First-principles data

Calculations on HfO₂ with an AlCa metal gate with r2SCAN meta-GGA (remark: a learned potential made the glass) yield a workfunction of the detached gate metal of 2.85 eV and an unrelaxed work of separation of 2.60 J m⁻².
With r2SCAN meta-GGA, we obtain for Ta on CdSe(0001) a γ_int of 0.121 J m⁻².
Calculations on F-43m YNiBi(110) on Fd-3m Si(110) with r2SCAN+rVV10 with HSE06 band edges yield a barrier height for holes going from the film to the substrate of 0.367 eV and a barrier height for electrons going from the substrate to the film of -0.529 eV.
With r2SCAN+rVV10, we obtain for MgAl₂Se₄/ZrSSe bilayer (remark: unreliable, as it has next to no gap) a binding energy E_b of 12.6 meV Å⁻², an interlayer distance d of 3.54 Å and an interfacial dipole shift of -0.177 eV.
Calculations on Immm RbO(011) on Fd-3m Si(100), fit 3 with r2SCAN+rVV10 with HSE06 band edges yield a barrier height for holes going from the film to the substrate of -0.425 eV and a barrier height for electrons going from the substrate to the film of 1.96 eV.
With r2SCAN+rVV10 with HSE06 band edges, we obtain for a cubic Rb₂TeCl₆ (100)/rhombohedral CdCN₂ (01-12) stack, lattice match 2 a barrier height for holes going from the film to the substrate of -0.755 eV and a barrier height for electrons going from the substrate to the film of -1.28 eV.
Calculations on hexagonal Pt₂B (0001) on top of orthorhombic HfSi₂ (010) with r2SCAN+rVV10 yield a work of separation (WoS) of 4.01 J m⁻², a minimum interfacial distance of 2.44 Å and a contact potential difference Φ(film) − Φ(substrate) of 1.08 eV.
With r2SCAN+rVV10, we obtain for eskolaite (chromium(III) oxide) a work of adhesion to Zn(0001) (r2SCAN+rVV10) of 1.12 J m⁻², an interface energy with Zn(0001) (r2SCAN+rVV10) of 1.36 J m⁻² and a ratio of work of adhesion to work of cohesion for the interface with Zn(0001) (DFT, r2SCAN+rVV10) of 0.945.
Calculations on PtS₂/WS₂ bilayer with HSE06 with r2SCAN's spin-orbit shift yield a computed band gap E_g of the bottom layer of 2.04 eV and a computed band gap E_g of the top layer of 2.62 eV.
Calculations on an orthorhombic Ag₂SO₄ (011)/cubic CoCr₂O₄ (110) stack with r2SCAN+rVV10 with HSE06 band edges yield a barrier height for holes going from the film to the substrate of -0.906 eV and a barrier height for electrons going from the substrate to the film of -1.60 eV.
Calculations on fcc Ag (111) on top of rhombohedral GeTe (11-20) with r2SCAN+rVV10 yield a minimum interfacial distance of 2.58 Å and an interface dipole (ID) of 0.0330 eV.
With r2SCAN+rVV10 with HSE06 band edges, we obtain for the tetragonal Ti₄O₅ (001)/tetragonal LaCuOS (001) interface (remark: this method failed a lab check: a barrier's change between two metals on one substrate) a barrier height Φ_Bn of 1.22 eV and a barrier height Φ_Bp of 1.64 eV.
Calculations on hexagonal NbAu₂ (11-20) on top of tetragonal Co₂B (101) with r2SCAN+rVV10 yield a work of separation (WoS) of 3.84 J m⁻², a minimum interfacial distance of 2.35 Å and a contact potential difference Φ(film) − Φ(substrate) of 0.728 eV.
With r2SCAN+rVV10 with HSE06 band edges, we obtain for PbI₂/PtSeS bilayer (remark: this method failed a lab check: barrier for holes) a barrier height for holes going from the bottom layer to the top layer of 0.0984 eV.
With r2SCAN+rVV10 with HSE06 band edges, we obtain for SiH on MoSe2 a barrier height for electrons going from the bottom layer to the top layer of 1.17 eV.
With r2SCAN meta-GGA, we obtain for Ti₃TlC (Pm-3m, cubic) a volume of 15.3 Å³/atom.
With TASK, we obtain for SrMgO2 (P3121) a computed bandgap of 5.66 eV.
With r2SCAN+rVV10, we obtain for Im-3m V(100) on Fm-3m Ca(100) a work of separation (WoS) of 1.50 J m⁻², a minimum interfacial distance of 2.91 Å and a contact potential difference Φ(film) − Φ(substrate) of 1.14 eV.
In the lab, CdV2O6 (C2/m) shows a density of 4280 kg/m³, or 4.28 g/cm³. With r2SCAN meta-GGA, we obtain for brannerite-type cadmium metavanadate (C2/m, monoclinic) a theoretical density of 4.80 g/cm³, an E_hull (compound itself excluded from the hull) of -11 meV atom⁻¹ and a crystal binding energy relative to isolated atoms of 5.35 eV per atom.
With r2SCAN+rVV10, we obtain for I4mm Pb2ZrTiO6(110) [perovskite (100)] on I4mm BaSrTi2O6(110) [perovskite (100)] a work of separation (WoS) of 2.44 J m⁻² and a minimum interfacial distance of 2.18 Å.
With r2SCAN+rVV10 with HSE06 band edges, we obtain for monolayer WSSe (S side down) on a W (100) electrode (remark: this method failed a lab check: a barrier's change between two contacts, against spectra) a barrier height Φ_Bn of 0.558 eV and a barrier height Φ_Bp of 1.37 eV.
Calculations on B2 ErMg (100) on top of orthorhombic GeS (100), lattice match 2 with r2SCAN+rVV10 (remark: this method failed a lab check: work of separation) yield a work of separation (WoS) of 2.63 J m⁻².
With r2SCAN+rVV10, we obtain for rhombohedral RbHoO₂ (0001) on top of orthorhombic InBr (010), lattice match 2 a work of separation (WoS) of 0.208 J m⁻², a minimum interfacial distance of 3.62 Å and an interface dipole (ID) of -1.76 eV.
Calculations on InOCl/Cu₂WS₄ bilayer with r2SCAN+rVV10 yield a binding energy E_b of 8.91 meV Å⁻², an interlayer distance d of 3.29 Å and an interfacial dipole shift of -0.0216 eV.